crystal; symmetry; functional; density [g/cm³]; energy above competing phases [meV/atom]; cohesive energy [eV/atom]; states at Fermi level [per eV per atom]
Ca5PdSn2; Fmmm; r2SCAN; 3.78; 53; 3.32; 0.48